## Sn₃Sb₂As (I4/mmm, No. 139), (100)-oriented surface, 8.5 Å slab
PET-OMAD-S (machine-learned potential) results
surface energy σ: 0.40 J/m2

## CuSn₂ (Pnma, No. 62), (001)-oriented surface, 17.6 Å slab
HISS+SOC results
remark: doubtful: it includes the strain energy of another functional's geometry
surface energy σ: 0.44 J/m2

## MgNb₂Rh₃ (P4/mmm, No. 123), (110)-oriented surface, 6.2 Å slab
r²SCAN results
mean distance to the closest neighbouring atom: 2.633 Å
extent of the slab's atomic coordinates along the surface normal: 4.718 Å
min. internuclear distance: 2.569 Å

## Sr₂CoAuN (P4/mmm, No. 123), Ga(Au) defect, 1 out of 6
r²SCAN results
D(E) averaged from about 0.4 eV below to about 0.4 eV above EF: 0.447 states/eV per atom

## MnCo₅Ge₃ (P6₃/mcm, No. 193), Zn(Co) defect (11-fold site), 1 out of 20
r²SCAN results
remark: not the ground state; doubtful: the cells may differ in a second way, such as a distortion that only some of them made, so their differences needn't come from the stated change
unit-cell edge length c: 5.070 Å
lattice volume change on a per-atom basis: 1.528 %

## Ca₂PtAu (P4/mmm, No. 123), (110)-oriented surface, 7.4 Å slab
r²SCAN+SOC results
surface energy σ: 0.79 J/m2

## SnTi₃O₇ (P2₁/m, No. 11), Bi(Sn) defect, 1 out of 4
LDA results
remark: doubtful
total spin magnetic moment of the cell: 0.000 μB
largest on-site spin moment: 0.000 μB

## Al₄As₃Sb (P3m1, No. 156), neutral As(Sb) defect (site 2 of 2), 64-atom cell, μi = μi(pure element)
PBEsol results
formation energy E_f: -0.83 eV

## ZrIr₂Si (Cmcm, No. 63)
PBEsol results
θD^el: 370.5 K

## Mo₅S₃Se₇ (Cm, No. 8)
HSE06+D3(BJ) results
calculated largest gap near EF: 1.406 eV
calculated E_LUMO − E_HOMO: 1.406 eV

## Ga₆P₃As₂Sb (Pm, No. 6), neutral V(Ga) defect (site 3 of 6), 24-atom supercell
PBEsol+D3 results
calculated E_LUMO − E_HOMO: 0.000 eV

## chalcopyrite silver indium sulfide (I4̄2d, No. 122)
M11 results
calculated largest gap near EF: 6.080 eV
calculated E_LUMO − E_HOMO: 6.080 eV
lab value: band gap = 1.9 eV (chalcopyrite, direct, at unspecified low temperature, electroreflectance)

## HfW₃N₂ (P4mm, No. 99), O(N) defect (next to 4 Hf and 2 W), 1 out of 8
mBEEF results
D(E) averaged from about 0.4 eV below to about 0.4 eV above EF: 0.319 states/eV per atom

## RbBiH (P1̄, No. 2)
HSE06 results
remark: doubtful: the k-points may have missed a band edge, or a crossing of bands
calculated band gap: 0.34 eV

## YBiO₄ (P2/c, No. 13), S(O) defect (next to 1 Bi and 2 Y), 1 out of 16
HISS results
remark: doubtful: the cell isn't fully relaxed
calculated largest gap near EF: 2.751 eV
calculated E_LUMO − E_HOMO: 2.751 eV

## Nb₂W₂S₃Se₅ (Pm, No. 6), As(Se) defect (site 1 of 5), 1 out of 10
r²SCAN results
D(E) averaged from about 0.4 eV below to about 0.4 eV above EF: 0.427 states/eV per atom

## Hf₂Co₄Ga₃ (C2/m, No. 12), (110)-oriented surface, 11.1 Å slab
HSE06 results
net magnetization: 0.65 Bohr magnetons per atom

## tetragonal yttrium disilicide, Bi(Si) defect, 1 out of 20
r²SCAN results
cell length a: 3.961 Å
unit-cell edge length c: 15.29 Å
⟨dNN⟩ (dopant site, 3-fold coordination): 2.728 Å
lattice volume change on a per-atom basis: 4.371 %

## Ag₂CuIn₄ (C2/m, No. 12)
r²SCAN+rVV10+SOC results
D(E) averaged from about 0.2 eV below to about 0.2 eV above EF: 0.361 states/eV per atom

## NbSeSI2 (P-1), sheet, 2 layers
rVV10 results
calculated smallest valence-to-conduction band gap at the same k-point: 1.300 eV

## MgPtIn (F4̄3m, No. 216), (110)-oriented surface, 11.1 Å slab
PET-OMat-S (machine-learned potential) results
surface energy σ: 0.78 J/m2

## Ta2MoSi2 (P4/mbm), (100) surface, 6.5 Å film
N12 results
E_vac − E_CBM: 4.18 eV

## Sr₂ZnO₃ (Pnma, No. 62), P(O) defect (site 1 of 3), 1 out of 24
HISS results
calculated largest gap near EF: 1.953 eV
calculated E_LUMO − E_HOMO: 1.891 eV
total spin magnetic moment of the cell: 1 μB
largest on-site spin moment: 0.421 μB

## V₂MoFe (P4/mmm, No. 123), Ni(Fe) defect, 1 out of 8
r²SCAN results
remark: doubtful: the cells may be in different spin or electronic states, so their differences needn't come from the stated change
substitution energy E_sub: -2.03 eV

## Ca₂MoO₅ (C2, No. 5), (100)-oriented surface, 12.9 Å slab
HSEsol results
calculated smallest valence-to-conduction band gap at the same k-point: 4.179 eV

## Ag₃PS₄ (silver thiophosphate) (Pmn2₁, No. 31), Sn(Ag) defect (site 1 of 2), 1 out of 12
HSE06 results
remark: doubtful: it includes the strain energy of another functional's geometry
substitution energy E_sub: 1.26 eV

## Sb2S2Te (R-3m), sheet, 2 layers
r²SCAN+D3(BJ) results
cleaving energy: 0.32 J/m2

## LiNiH₃ (Pm3̄m, No. 221)
HSE06 results
D(E) averaged from about 0.4 eV below to about 0.4 eV above EF: 0.131 states/eV per atom

## Zr₃Sn (Pm3̄m, No. 221), (111)-oriented surface, 7.6 Å slab
r²SCAN results
D(E) averaged from about 0.2 eV below to about 0.2 eV above EF: 1.314 states/eV per atom

## BiGaO₃ (Pcca, No. 54), (001)-oriented surface, 14.9 Å slab
vdW-DF results
ionization energy: 4.79 eV

## Li₃NbO₄ (lithium orthoniobate) (I4̄3m, No. 217), Mn(Li) defect, 1 out of 12
HSE06 results
calculated E_LUMO − E_HOMO: 1.523 eV
total spin magnetic moment of the cell: 4 μB
largest on-site spin moment: 4.386 μB

## RhAsTe (P2₁/c, No. 14), (010)-oriented surface, 9.3 Å slab
r²SCAN results
surface energy σ: 1.04 J/m2